{"formula": "Mg4As2S", "sg": "P3m1, no. 156", "case": "P3m1 order with 50% unlike pairs", "xc": "GGA-PBE", "E − E(P-6m2 order, 100% unlike pairs) [meV per atom]": 71.39}
{"formula": "ZrMoCS", "sg": "P3m1, no. 156", "case": "P3m1 order with 50% unlike pairs", "xc": "GGA-PBE", "remark": "doubtful: it includes the strain energy of another functional's geometry", "E − E(P-6m2 order, 100% unlike pairs) [meV per atom]": 16.32}